First-principles data

pristine Pt(111), ordered monolayer of the carboxylic acid C13H26O2 (R-COOH → RCOO* + ½ H2, R = dodecyl), surface density 3.75 molecules per nm², 1 in each cell
functional: rev-vdW-DF2
remark: this kind of calculation missed its lab check
monolayer thickness (from the uncoated surface's top atom to the molecules', not counting H): 12.6 Å

hydroxyl-covered wurtzite-type ZnO(0001) bearing 5.6 bridge-bonded OH groups per square nanometer, surface O atom (bonded to H and Zn; accepting an H bond from O; 0.6 Å above the adsorbate-free surface's top heavy atom) beside the adsorbed product of the step O-SnMe3* + H2O → O-SnMe2(OH)* + CH4 (earlier: SnMe4 binds at O-H and loses Me as CH4), at a coverage of 0.92/nm²
functional: r²SCAN on r²SCAN+rVV10 geometries
remark: the slab has an unscreened polarization field; the product may have lower forms
Bader charge of O (ground state): -1.29 e
Bader charge of O (with the core hole, counting its charge): -0.80 e

HCHO(ads) → HCO(ads) + H(ads) on Mo(110) at a (CH₃)₃CN precoverage of 2.9 nm⁻², simulation cell of 1.75 nm² in the surface plane
functional: harmonic transition-state theory on optB88-vdW//rev-vdW-DF2
remark: the same calculation in rev-vdW-DF2 missed its lab check on clean surfaces' barriers
log10 of the forward rate constant in s⁻¹ (200 °C): 10.2
log10 of the forward rate constant in s⁻¹ (300 °C): 10.8
log10 of the forward rate constant in s⁻¹ (400 °C): 11.2
log10 of the backward rate constant in s⁻¹ (300 °C, per site at unit coverages): 6.4

α-quartz SiO₂, Hf_Si–Sn_Si pair, charge -1, spin 1/2, about C1 symmetry, nucleus: O with 1 Si at 1.59 Å and 1 Sn at 1.99 Å, 1.99 Å from the atom with the most spin
functional: r²SCAN on HSE06 geometries
remark: a lower, rearranged state exists; in a test radical the isotropic part was over 25% off the all-electron value
isotropic ¹⁷O hyperfine coupling a: -51.8 MHz
axial ¹⁷O hyperfine coupling b (A∥ = a + 2b): -9.61 MHz

AlN, Be_Al–Mg_Al pair, charge 0, spin 1, about C1 symmetry, nucleus: Al with 4 N at 1.83 to 1.89 Å, 1.89 Å from the atom with the most spin
functional: PBEsol on HSE06 geometries
net spin on the atom (in its Voronoi cell): 0.000 electrons

α-Al2O3 (R-3c), interstitial Fe, net spin 1 μB at charge -1 and 2 μB at charge -2
functional: HISS
remark: one charge is never the lowest (negative U); the spin is unsure; a lower electronic state was found; the carrier changes its orbital on the way; one vibration describes it poorly; from an extrapolated curve; such barriers missed their lab check, and real ones can be far lower
Marcus capture barrier (electron capture at charge -1): 0.06 eV

the aqueous cleavage of the In-O bond of In(OH)2(H2O)-OIn(OH)2(H2O) (a cluster model of In2O3) by water, 3 further explicit waters, in pure water, hydrolysis
functional: LC-ωPBE-D3(BJ)/SMD//B3LYP-D4
remark: this method missed its lab check; includes the metal's uptake of water; the metal may hold too few waters; forms with a further bridge, which can be much lower, were left out
Gibbs energy of the reactant complex relative to the separated reactants (25 °C): -44.6 kJ/mol
Gibbs energy of the transition state relative to the separated reactants (In-O breaks, 25 °C): -15.5 kJ/mol
Gibbs energy of the product complex relative to the separated reactants (25 °C): -23.1 kJ/mol

Mo substituting for Cu at the Σ5 (310)[001] symmetric tilt grain boundary in θ-CuAl2, substituting for Cu on the boundary plane, one solute atom per 0.91 nm²
functional: r2SCAN
remark: not checked against measurements; a lower, rearranged form isn't counted; may depend strongly on the coverage
segregation energy from a substitutional site in bulk CuAl2 (negative if bound): -0.12 eV

tetragonal (P42/nmc) Hf0.5Zr0.5O2 with Si on 3.12% of the cation sites and uncompensated vacancies on 3.12% of the O sites, stress-free, one quasi-random Zr16Hf15SiO62 cell
functional: r2SCAN
remark: the same calculation in r2SCAN+rVV10 missed its lab check; the tetragonal cell has distorted in this method
energy relative to the polar Pca21 phase: 19.4 meV per formula unit

amorphous In-Ga oxide (In:Ga = 1:2), O atom (of a hydroxyl; neighbours Ga at 1.92 Å (which has 4 O), Ga at 2.13 Å (5 O), In at 2.42 Å (6 O); H at 0.991 Å; 0.99 Å from the defect) at interstitial H (charge -1; as a hydroxyl; nearest metals Ga at 2.4 Å, Ga at 2.5 Å, Ga at 2.6 Å, Ga at 2.6 Å and In at 2.8 Å)
functional: r²SCAN ΔSCF
remark: a learned potential made the glass; metals trap two of the electrons, and in HSE06 such forms are almost never as stable as charge +1; includes a lasting rearrangement of the glass; without the cell's charged background, about 0.2 eV higher per unit of positive charge
core-level O 1s binding-energy shift (relative to its element's mean in the defect-free film): 0.46 eV

reaction SiH₃Cl* → SiH₃* + Cl* on Si-terminated Mo₃Si(110) precovered with 3.7 PF₃ per nm², simulation cell of 1.35 nm² in the surface plane
functional: harmonic transition-state theory on RPBE//rev-vdW-DF2
remark: the layer rearranges into a higher form than its reference, and a lower one may exist
log10 of the backward rate constant in s⁻¹ (300 °C, per site at unit coverages): 7.8
log10 of the reaction probability per collision from the gas (300 °C, if the layer doesn't block it): -11.2

amorphous In-Ga-Zn-O (In:Ga:Zn = 2:1:1), Zn atom (bonded to 4 O; to 5 O without the defect; 1.88 Å from the defect) at an O vacancy (charge +2; the missing O was bonded to 2 Ga and 1 Zn; nearest metals Ga at 1.8 Å, Zn at 1.9 Å, Ga at 2.7 Å, Ga at 2.7 Å and Ga at 3.4 Å)
functional: HSE06 on r²SCAN geometries
remark: such values missed their lab check; a learned potential made the glass; the sign means little, as η is near 1
quadrupole coupling C_Q of ⁶⁷Zn: 43.2 MHz

Sb₂Te₃, Te recoil, tetradymite-type host, struck atom bonded to 3 Sb, 140-atom supercell, 0 K, lattice from r2SCAN+rVV10, kick about 3° from [101̄0], 64° from a neighbour bond, straight-line path 1.8 Å from the Sb atom 4.9 Å ahead
functional: r²SCAN molecular dynamics
farthest excursion of the struck atom (after a recoil of 6.91 eV): 2.89 Å
farthest excursion of the struck atom (after a recoil of 7.57 eV): 3.18 Å
farthest excursion of the struck atom (after a recoil of 8.29 eV): 3.94 Å

Cu (No. 225), freestanding (100) thin film (t = 1.07 nm), 6-atomic-layer slab, ordered N adsorption on the top side at a coverage of 7.8 × 10¹⁴ atoms/cm²
functional: r2SCAN
remark: not checked against measurements; the adsorbed layer is unstable against desorbing as molecules
adsorption energy per N atom (against ½ N2, negative if bound, without zero-point energy): 0.09 eV

in-plane Nb diffusion at the Rh(111)/TiN(111) coincidence interface (Ti-terminated TiN), near-coincidence 16:13 cell, rotated through 13.9°, TiN layer under -0.4% and -0.4% in-plane strain
functional: r2SCAN
remark: this method missed its lab check; an idealized interface
energy of the substitutional Nb above the most stable state of Nb there: 0.00 eV

surface reaction Mo(HCl)(NH₂)Cl₄(ads) → Mo(NH₂)Cl₄(ads) + HCl(ads) on Mo/N-terminated β-Mo₂N(001)
functional: optB88-vdW//rev-vdW-DF2
remark: the same calculation in rev-vdW-DF2 missed its lab check
activation barrier from the adsorbed reactant: 0.04 eV